Simulation summary

At the HSEsol level, a neutral Ir vacancy in ZrTa2Ir2Ga2 (R-3m) (28-atom cell) shows a D(E) averaged from about 0.4 eV below to about 0.4 eV above EF of 0.393 states/eV per atom.